At the rev-vdW-DF2 level, an ordered monolayer of the thiol C12H23F3S (R-SH → RS* + ½ H2, R = 12,12,12-trifluorododecyl) on bare Cu(100) (3.16 molecules per nm², 1 per cell) (remark: without the metal adatoms that real thiolates bind) shows a number of gauche bonds in the tails of 0 per cell, a mean number of bonds to the surface of 4 per molecule and a mean bond length from the molecule's S to the surface's Cu of 2.40 Å.